DFT results

formula, system, method, remark, "electron affinity E_vac − E_C (bulk E_C, surface with positive bound polarization charge) [eV]", "electron affinity (EA) based on the bulk conduction band edge, on the face with negative polarisation charge [eV]"
Pca2_1 Hf0.5Zr0.5O2 (111) slab in vacuum (8 cation layers), "polar axis: c, ordering: alternate Hf/Zr planes, positive face: F⁻ added, negative face: O → F, count on each face: 1 per 45 Å² cell", r2SCAN+rVV10, not checked against measurements; the k-mesh can miss a band edge, 3.22, 2.51